Computed values

crystal  space group  method  remark  formation energy [eV per atom]
NiPtBr6  R-3, No. 148  HSE06 hybrid DFT  not the ground state  -0.51
SiGe  P63/mmc  RPA@r2SCAN  -  0.48
TaMoCoPt  Pmmm, No. 47  RPA@r2SCAN  -  -0.30
AgCu  Pm-3m, No. 221  RPA@r2SCAN  -  0.10